First-principles data

We ran r²SCAN+rVV10 on a C atom (in C6H15HfO3; bonded to 3 H and C; one of 4 alike) of the adsorbed product of the step O-Hf(OiPr)3* + H2O → O-Hf(OH)(OiPr)2* + iPrOH (earlier: Hf(OiPr)4 monomer binds at O-H and loses OiPr as iPrOH) on α-cristobalite SiO2(101) with 4.9 single silanols per nm² (coverage 0.61 per nm²) (remark: the product may have lower forms) and found that its bond length C-H is 1.09 Å, its bond length C-C is 1.52 Å and its height above the adsorbate-free surface's top heavy atom is 1.4 Å.